crystal  symmetry  case  theory  remark  result
fluorinated monoclinic HfO2(-111), with 18.3 F per nm²  -  C atom (bonded to H, C and 2 Co) of intact adsorbed dicobalt hexacarbonyl tert-butylacetylene, coverage 0.76 per nm²  HSE06 ΔSCF on r²SCAN+rVV10 geometries  not checked against measurements; the surface is metastable, as it has a lower form; a bond of the surface opens; less sure, as electrons probably drifted into a level that the hole pulls down  core-level C 1s binding-energy shift (relative to C bonded to H, C and 2 Co in gaseous CCTBA) 0.12 eV
hydroxylated α-quartz SiO$_2$(0001) (9.7 geminal OH/nm²)  -  C atom (in C12H33HfN4; bonded to 3 H and N; 1.6 Å above the adsorbate-free surface's top heavy atom; one of 2 alike) of reacted Hf(NEtMe)4 (turned into C12H33HfN4 (with H from the slab, on O)), coverage 0.70 × 10¹⁴ cm⁻²  PBEsol ΔSCF on r²SCAN+rVV10 geometries  not checked against measurements; other products may be lower  core-level C 1s binding-energy shift relative to C bonded to 3 H and N in gaseous Hf(NEtMe)4, a mean over 4 such atoms -0.67 eV
gaseous diethyl ether (Et2O)  -  C atom (bonded to 3 H and C; one of 2 alike), in the isolated-molecule limit  all-electron r²SCAN ΔSCF on r²SCAN+rVV10 geometries  -  C 1s chemical shift referenced to the carbon atom bonded to 4 H in the free CH$_4$ molecule -0.22 eV
bare hexagonal La2O3(0001)  -  C atom (bonded to H and 2 O, and to O of the surface) of intact adsorbed HCOOH, coverage 0.83 per nm²  HSE06 ΔSCF on r²SCAN+rVV10 geometries  not checked against measurements; at best metastable, as a reacted form is lower; a bond of the surface opens; a little less sure, as it converged slowly  E$_B$(C 1s) − E$_B$(C 1s of gaseous HCOOH, site bonded to H and 2 O) -2.57 eV
bare Al(111) slab  -  C atom (in C6H14N; bonded to H, N and 2 C; one of 2 alike) of the adsorbed product of the step SiH3(NiPr2) → SiH3* + NiPr2*, coverage 0.91 × 10¹⁴ cm⁻²  RPBE ΔSCF on r²SCAN+rVV10 geometries  not checked against measurements; the product may have lower forms  core-level C 1s binding-energy shift (relative to C bonded to H, N and 2 C in gaseous SiH3(NiPr2), after adding the adsorbate-free surface's work function) -1.83 eV
Mo(110)-(2×1)-O (θ = 1/2, 3-fold hollow sites)  -  C atom (in C6H6, which has no bond to the surface; bonded to H and 2 C; one of 6 alike) of reacted (benzene)(1,3-cyclohexadiene)ruthenium (split into C6H8Ru (on Mo and O) and C6H6 (with no bond to the surface)), coverage 0.89 × 10¹⁴ cm⁻²  PBEsol ΔSCF on r²SCAN+rVV10 geometries  not checked against measurements; other products may be lower; a charge-transfer final state, so the main line may lie higher  core-level C 1s binding-energy shift (relative to C bonded to H, 2 C and Ru in gaseous Ru(C6H6)(chd), a mean over 6 such atoms, after adding the adsorbate-free surface's work function) -1.01 eV
(0001)-oriented α-Al$_2$O$_3$ with its surface hydroxylated to 15.3 bridging OH per nm²  -  C atom (bonded to 3 H and C; one of 6 alike) of intact adsorbed Al(OiPr)3, coverage 0.73 × 10¹⁴ cm⁻²  HSE06 ΔSCF on r²SCAN+rVV10 geometries  not checked against measurements  core-level C 1s binding-energy shift (relative to C bonded to 3 H and C in gaseous Al(OiPr)3) -1.07 eV
AlN(10-10), with one NH2 on each top Al and one H on each top N  -  C atom (in C9H24HfN3; bonded to 3 H and N; one of 3 alike) of the adsorbed product of the step N-H* + Hf(NEtMe)4 → N-Hf(NEtMe)3* + HNEtMe, coverage 1.08 per nm²  r²SCAN ΔSCF on r²SCAN+rVV10 geometries  not checked against measurements; the product may have lower forms  core-level C 1s binding-energy shift relative to C bonded to 3 H and N in gaseous Hf(NEtMe)4, a mean over 4 such atoms -1.55 eV; initial-state effect on the C 1s CLBE shift, referenced to C bonded to 3 H and N in Hf(NEtMe)4 vapor, mean over 4 such atoms -0.79 eV; screening contribution to the C 1s CLS relative to gas-phase TEMAHf (C bonded to 3 H and N, averaged over 4 such atoms) -0.76 eV
pristine (001) facet of C54-type TiSi$_2$  -  C atom (bonded to 3 H, and to Si of the surface) of intact adsorbed CH3, coverage 0.64 × 10¹⁴ cm⁻²  r²SCAN ΔSCF on r²SCAN+rVV10 geometries  not checked against measurements; the thin slab distorts; the surface is metastable, as it has a lower form  XPS chemical shift of C 1s vs. C bonded to 4 H in CH$_4$(g) (adsorbate-free surface work function added) -2.76 eV; C 1s binding-energy shift excluding final-state relaxation, with the pre-adsorption surface work function added (reference: C bonded to 4 H in gas-phase CH$_4$) 0.89 eV; final-state (FS) term of the C 1s CLS (ref. C bound to 4 H in CH$_4$ gas, adsorbate-free surface WF added) -3.65 eV
bare Ta(110) slab  -  C atom (bonded to 2 O and C, and to Ta of the surface) of intact adsorbed acetic acid, coverage 0.81 × 10¹⁴ cm⁻²  RPBE ΔSCF on r²SCAN+rVV10 geometries  not checked against measurements; at best metastable, as a reacted form is lower  C 1s binding energy shift with respect to C bound to 2 O and another C in gaseous AcOH (adsorbate-free surface's work function added) -3.25 eV
bare Rh(111)  -  C atom (bonded to 3 H and C; one of 3 alike) of intact adsorbed tBuOH, coverage 1.01 per nm²  PBEsol ΔSCF on r²SCAN+rVV10 geometries  not checked against measurements  core-level C 1s binding-energy shift (relative to C bonded to 3 H and C in gaseous tBuOH, after adding the adsorbate-free surface's work function) -0.83 eV
4H-carborundum  -  Ag$_{\mathrm{i}}$, 4H polytype, charge +1, atom: C with 4 Si at 1.82 to 2.07 Å and 1 Ag at 2.11 Å, 2.1 Å from the defect  HSE06 ΔSCF on r²SCAN geometries  such values missed their lab check  C 1s BE shift referenced to the same crystallographic site in the pristine host 0.71 eV; C 1s core-level shift with respect to the site-averaged pristine bulk value 0.68 eV
Si$_{0.5}$Ge$_{0.5}$(100)-(2×1):H with one H per dimer atom  -  C atom (in C2H2; bonded to H and C, and to Si of the surface) of reacted C2H2 (inserted into a surface Ge-Si bond), coverage 0.82 × 10¹⁴ cm⁻²  PBEsol ΔSCF on r²SCAN+rVV10 geometries  not checked against measurements; one random arrangement of the alloy; other products may be lower; less sure, as electrons probably drifted into a level that the hole pulls down  ΔBE(C 1s) vs. C bonded to H and C in C$_2$H$_2$(g) -3.00 eV
SiO$_2$/4H-SiC(11$\bar{2}$0) interface  -  C atom (bonded to 4 Si at 1.81 to 1.91 Å; bonded to the added Si; 2.3 Å into the 4H-SiC from the interface) at Si on C's site (charge +2; 2.6 Å into the 4H-SiC from the interface) in a stack  HSE06 ΔSCF  atoms' shifts narrowly missed their lab check; one small model of the interface; includes a wider rearrangement of the stack; atoms move off their sites; not converged with the cell's size  C 1s BE shift vs. the same atom without the defect 0.78 eV
NH$_2$/NH-terminated β-Si$_3$N$_4$(0001) with 6.0 NH$_2$ nm⁻² and 6.0 NH nm⁻²  -  C atom (in a molecule with no bond to the surface; bonded to 3 H and C; one of 2 alike) of intact adsorbed Hf(MeCp)2Me(OMe), coverage 0.67 × 10¹⁴ cm⁻²  r²SCAN ΔSCF on r²SCAN+rVV10 geometries  not checked against measurements  core-level C 1s binding-energy shift (relative to C bonded to 3 H and C in gaseous Hf(MeCp)2Me(OMe)) -1.32 eV; initial-state part of the C 1s shift (relative to C bonded to 3 H and C in gaseous Hf(MeCp)2Me(OMe)) -0.39 eV; final-state (screening) part of the C 1s shift (relative to C bonded to 3 H and C in gaseous Hf(MeCp)2Me(OMe)) -0.93 eV
bare Ru(0001) slab  -  C atom (bonded to 3 H and C; one of 3 alike) of intact adsorbed tBuCOOH, coverage 0.99 × 10¹⁴ cm⁻²  r²SCAN ΔSCF on r²SCAN+rVV10 geometries  not checked against measurements; the hole is probably overscreened in this small cell; a charge-transfer final state, so the main line may lie higher  core-level C 1s binding-energy shift (relative to C bonded to 3 H and C in gaseous tBuCOOH, a mean over 3 such atoms, after adding the adsorbate-free surface's work function) 0.11 eV; final-state (screening) part of the C 1s shift (relative to C bonded to 3 H and C in gaseous tBuCOOH, a mean over 3 such atoms, after adding the adsorbate-free surface's work function) -0.90 eV
bare W(110) slab  -  C atom (in CH2; bonded to 2 H, and to 3 W of the surface) of the adsorbed product of the step Me* → CH2* + H* (earlier: Me is adsorbed alone), coverage 0.88 × 10¹⁴ cm⁻²  r²SCAN ΔSCF on r²SCAN+rVV10 geometries  not checked against measurements; the product may have lower forms  XPS chemical shift of C 1s vs. C bonded to 4 H in CH$_4$(g) (adsorbate-free surface work function added) -2.37 eV; C 1s binding-energy shift excluding final-state relaxation, with the pre-adsorption surface work function added (reference: C bonded to 4 H in gas-phase CH$_4$) 2.36 eV; final-state (FS) term of the C 1s CLS (ref. C bound to 4 H in CH$_4$ gas, adsorbate-free surface WF added) -4.73 eV
bare Cu(111) slab  -  C atom (bonded to 3 H and Al) of intact adsorbed AlMeCl2, coverage 1.14 × 10¹⁴ cm⁻²  PBEsol ΔSCF on r²SCAN+rVV10 geometries  not checked against measurements  core-level C 1s binding-energy shift (relative to C bonded to 3 H and Al in gaseous AlMeCl2, after adding the adsorbate-free surface's work function) -2.44 eV
bare Pd(111) slab  -  C atom (in C2H5Ga; bonded to 3 H and C) of reacted GaEt3 (split into C2H5Ga (on Pd) and 2 × C2H5 (on Pd)), coverage 0.95 × 10¹⁴ cm⁻²  RPBE ΔSCF on r²SCAN+rVV10 geometries  not checked against measurements; other products may be lower; a charge-transfer final state, so the main line may lie higher  ΔBE (C 1s, adsorbate-free surface WF added) vs. C bonded to 3 H and C in TEGa gas -0.44 eV
fluorinated ZnO(10$\bar{1}$0) (wurtzite) with F at 11.9 per nm²  -  C atom (bonded to 3 H and N; one of 4 alike) of intact adsorbed SiMe2(NMe2)2, coverage 0.75 × 10¹⁴ cm⁻²  PBEsol ΔSCF on r²SCAN+rVV10 geometries  not checked against measurements; the surface is metastable, as it has a lower form; a bond of the surface opens  C 1s XPS chemical shift vs. C bonded to 3 H and one N in gas-phase BDMADMS 0.70 eV
hydroxylated cubic bixbyite Y$_2$O$_3$(111) (3.1 bridging OH/nm²)  -  C atom (in C6H6N; bonded to H and 2 C; C-C 1.39 to 1.40 Å) of the adsorbed product of the step OH* + aniline → NHPh* + H2O, coverage 0.52 × 10¹⁴ cm⁻²  r²SCAN ΔSCF on r²SCAN+rVV10 geometries  not checked against measurements; the product may have lower forms  core-level C 1s binding-energy shift (relative to C bonded to H and 2 C in gaseous aniline, C-C 1.39 to 1.40 Å) -1.48 eV; initial-state part of the C 1s shift (relative to C bonded to H and 2 C in gaseous aniline, C-C 1.39 to 1.40 Å) -0.22 eV; final-state (screening) part of the C 1s shift (relative to C bonded to H and 2 C in gaseous aniline, C-C 1.39 to 1.40 Å) -1.26 eV
monoclinic zirconium(IV) oxide  P2$_1$/c  nearest-neighbor C$_{\mathrm{O}}$–Ta$_{\mathrm{Zr}}$ pair, charge -1, on the O site with 4 Zr at 2.15 to 2.27 Å, atom: C with 1 Ta at 1.98 Å and 3 Zr at 2.18 to 2.24 Å, part of the defect  r²SCAN ΔSCF  such values missed their lab check; less sure, as charge may have moved towards the hole  C 1s BE shift referenced to the C_i defect with charge +4 -11.45 eV; final-state component of the C 1s CLS (vs. C_i with q = +4) -1.59 eV
H-terminated Si(111) (one H per top-layer Si atom)  -  C atom (in C9H24HfN3; bonded to 3 H and N; one of 3 alike) of the adsorbed product of the step Si-H* + Hf(NEtMe)4 → Si-Hf(NEtMe)3* + HNEtMe, coverage 0.87 × 10¹⁴ cm⁻²  PBEsol ΔSCF on r²SCAN+rVV10 geometries  not checked against measurements; the product may have lower forms  core-level C 1s binding-energy shift relative to C bonded to 3 H and N in gaseous Hf(NEtMe)4, a mean over 4 such atoms -0.17 eV
gaseous (tert-butyl)phosphine (PH2(tBu))  -  C atom (bonded to 3 H and C; one of 3 alike), isolated molecule  CCSD(T) with a fixed core hole on r²SCAN+rVV10 geometries  -  C 1s chemical shift referenced to the carbon atom bonded to 4 H in the free CH$_4$ molecule -0.28 eV